First-principles data

amorphous SiO2 with 4.1 OH per nm², etch step (*O)SiF3 + SF4(g) → *OSF3 + SiF4(g) (SF4 breaking the last Si-O back bond; once the site has reacted with 2 HF), at the Si that starts bonded to F at 1.56, F at 1.57, F at 1.57 and O at 1.60 Å, whose 1.60 Å bond breaks, 1.45 nm² cell by rev-vdW-DF2//r2SCAN+rVV10 (remark: r2SCAN+rVV10 missed its lab check on barriers; a better way to the gas may need less; one patch of a glass that a learned potential made; one site of one small amorphous model; the surface is metastable, as it has a lower form) => overall barrier height (greatest energy of any state above any preceding one, desorption steps included) 0.66 eV